First-principles data

Task: estimate the PET-OMAD-S+D3(BJ) (machine-learned potential) result for CdMg4S2Te3 (Cm).
Answer: bulk modulus 46 GPa

Task: estimate the rVV10 result for ZrMoSe3Te (P3m1).
Answer: bulk modulus 39 GPa